{"compound": "AlTaO₄", "space_group": "No. 1", "method": "SevenNet-l3i5 (machine-learned potential)", "energy relative to the ordered Cmc21 structure [meV atom⁻¹]": -122.7}